Simulation summary

[r2SCAN+rVV10] low-cristobalite SiO₂(101) carrying 4.9 single (Q³) SiOH groups per 100 Å², reaction O-Zr(MeCp)2(OMe)* + H2O → O-Zr(MeCp)2(OH)* + MeOH (co-reactant's ligand exchange; following O-H* + Zr(MeCp)2Me(OMe) → O-Zr(MeCp)2(OMe)* + CH4; the grafted Zr is bonded to one O of the surface), 1.63 nm² surface cell: product bond length r(Zr–O) for the newly formed bond = 2.01 Å
[r2SCAN+rVV10] hydroxylated m-ZrO₂(-111) (4.5 bridging OH nm⁻²), reaction O-H* + O-ZrBr3* → (O)2ZrBr2* + HBr (later ligand exchange; following O-H* + ZrBr4 → O-ZrBr3* + HBr; the grafted Zr is bonded to two O and one OH of the surface), surface cell area 1.33 nm² (remark: may be largely strain): product-state bond length of the newly formed Zr–O bond = 1.98 Å